{"formula": "SiO2", "sg": "I41/amd", "xc": "SCAN", "remark": "doubtful: it includes the strain energy of another functional's geometry", "total-energy difference E − E_P1 [meV per atom]": 139.5}